DFT results

Crystal, Space group, Method, Remark, Energy of mixing from ScN and GaN in the Fm-3m structure [meV/atom]
cubic scandium gallium nitride (ScGa3N4), Pm-3m, PBE0, doubtful: it includes the strain energy of another functional's geometry, 81.48